Calculated properties

[LDA] orthorhombic CrGe2Se3 in Immm: calculated band gap = 0.00 eV
[HSE06] rhombohedral strontium aluminum tin oxide (SrAl2SnO6) in R32: calculated band gap = 2.13 eV
[WC] tetragonal CHf4N in I-4m2: calculated band gap = 0.00 eV
[B3LYP] wurtzite MgTe: calculated band gap = 3.76 eV; vs measured: band gap 3.49 eV (β, wurtzite, direct)
[PBE+D3(BJ)] trigonal ordered MoS0.25Se1.75 in P3m1, -0.8% (0001) biaxial strain: calculated band gap = 0.61 eV
[LDA] monoclinic CSi4Sn3 in Pm, +2.4% strain along [100], no Poisson relaxation: calculated band gap = 0.00 eV
[revTPSS] trigonal CN2Nb2W in P3m1, uniaxial [0001] strain of +1.6%: calculated band gap = 0.00 eV
[WC] orthorhombic lead titanium oxide (PbTiO3) in Imma: calculated band gap = 1.55 eV
[PBE] Ba2LaRuO6 in P-1, at 5 GPa: calculated band gap = 0.24 eV
[HSE06] monoclinic ordered Hf0.75Zr0.25Se2 in C2/m: calculated band gap = 1.08 eV
[AM05] rhombohedral Li4In2GaBi intermetallic in R-3m: calculated band gap = 0.00 eV
[PBE] rhombohedral ruthenium palladium silicide (RuPdSi4) in R-3m, +1% (0001) biaxial strain: calculated band gap = 0.00 eV